ordered In₀.₂₅Ga₀.₇₅As₀.₅Sb₀.₅ (Amm2, No. 38)
functional: AM05
ΔH_f: -0.18 eV/atom

Zn₂YMg (Fm3̄m, No. 225)
functional: TM
ΔH_f: -0.31 eV/atom